Computed values

With rev-vdW-DF2, we obtain for the band of the La-O stretch of O bonded to Hf and two La (mixed with the Hf-Cl stretch of Cl bonded to Hf; one mode per cell) at the reacting site after the step HfCl4 → HfCl3* + Cl* on bare hexagonal La2O3(0001) (cell area 1.2 nm²) (remark: not checked against measurements; other bonds also changed, which the equation doesn't show; the product may have lower forms; less sure, as it couples to atoms that were held) an infrared band strength per cell for out-of-plane polarisation of 0.0 km/mol.
Calculations on the aqueous oxidation of the Si-H bond of Si(SiH3)F2-H (a cluster model of silicon) by H2O2 with HCl (3 further explicit waters, etchant at 1 mol/L, its parts already together, multistep oxidation) with PBE0-D3(BJ)/SMD//B3LYP-D4 (remark: this method missed its lab check) yield a complexation free energy at 25 °C (reactant complex minus separated reactants) of 22.8 kJ/mol, a free energy of the adduct intermediate relative to the isolated reactants at 25 °C of 54.4 kJ/mol, a Gibbs energy of the second transition state relative to the separated reactants (Si-O forms, H-O forms, Si-H breaks, O-O breaks and H transfer, 25 °C) of 89.1 kJ/mol and a relative Gibbs energy of the post-reaction complex (25 °C, separated reactants as zero) of -447.8 kJ/mol.
With G0W0@ωB97X-D3(BJ)//ωB97X-D3(BJ), we obtain for gaseous IrI3 (name: iridium triiodide) (remark: not checked against measurements; a ground state's spin is unsure) an E_B of occupied level 7 (numbered from the HOMO, degenerate levels grouped) of 12.1 eV, an E_B of occupied level 8 (numbered from the HOMO, degenerate levels grouped) of 12.6 eV, an E_B of occupied level 9 (numbered from the HOMO, degenerate levels grouped) of 21.2 eV and an E_B of occupied level 10 (numbered from the HOMO, degenerate levels grouped) of 21.6 eV.
Calculations on transgranular (lattice) diffusion of Mg in fcc Ir with RPBE (remark: the same calculation in r2SCAN missed its lab check) yield an activation energy for migration of the Mg–vacancy pair on Ir sites of 2.46 eV.
Calculations on the reaction Sn-O + HF → Sn-F + H-O of one molecule with one Sn-O bond in ZnSnO3 with an amorphous structure (attack on the Sn of an SnO6 unit at one 2.05 Å bond chosen for a low saddle point, leaving O shared by 3 Sn at 109° and 144° to that bond) with PBE0-D3(BJ) on r2SCAN+rVV10 geometries (remark: barely checked against measurements; a learned potential made the glass; probably about 0.2 eV too low, to judge by coupled cluster on molecules; the search is unsure in glasses with a metal; the attacked bond doesn't fully break; the energy may include a settling of the glass) yield a barrier height ΔE‡ relative to the infinitely separated molecule and glass of 0.16 eV.
With r2SCAN molecular dynamics, we obtain for one impact of a neutral 25 eV Br atom on fluorinated m-HfO2(-111) (18.3 F/nm²) (incidence ⊥ surface, F 1.14 Å off the incident axis at height 1.0 Å, Hf 1.30 Å off it at depth 0.5 Å, slab T = 0 K, depth from the top host atom (+ below, − above)) (remark: one trajectory, not a mean) a ΔE_pot(t = 52.5 fs) of 11.48 eV, a ΔE_pot(t = 60.7 fs) of 10.57 eV, a ΔE_pot(t = 120.3 fs) of 14.50 eV, a ΔE_pot(t = 182.3 fs) of 12.20 eV, a ΔE_pot(t = 215.3 fs) of 11.29 eV and a ΔE_pot(t = 281.3 fs) of 9.07 eV.
With HSE06, we obtain for polar Pca2₁ HfO2 with cation-site fractions of 12.5% Y and 6.25% W (relaxed lattice parameters and positions (zero stress), one Hf26Y4W2O64 SQS, no configurational averaging) an average clamped static dielectric constant of 22.8, a static dielectric tensor component ε_11 at fixed strain, with 1 along the long axis a of 18.8, a static dielectric tensor component ε_22 at constant strain of 25.7 and an ε_cc(0) at fixed strain, c being the polar axis of 23.8.
With harmonic transition-state theory on optB88-vdW//rev-vdW-DF2, we obtain for the reaction Ru(C6H6)(tmm)* → Ru(tmm)* + C6H6* on Ru(0001) precovered with 3.1 tmm per nm² (1.59 nm² cell, tmm: trimethylenemethane) (remark: the same calculation in rev-vdW-DF2 missed its lab check on clean surfaces' barriers; no saddle, and the path may rise further; may be too fast, as any rise to the separated fragments isn't counted) a decadic logarithm of the forward rate coefficient in s⁻¹ at 200 °C of -38.7, a decadic logarithm of the forward rate coefficient in s⁻¹ at 300 °C of -30.0, a decadic logarithm of the forward rate coefficient in s⁻¹ at 400 °C of -23.9 and a log10 of the probability of reaction per impinging gas molecule at 300 °C, provided the layer does not block it of -41.0.